DFT results

According to HSE, Cu$_2$Au$_5$In in I4/mmm has a computed band gap of 0.0 eV.